## Cr2GaGe (space group P21/m)
r2SCAN results
V/N: 16.0 Å³/atom

## CuPt2ScO6 (space group P-1)
r2SCAN results
V/N: 11.2 Å³/atom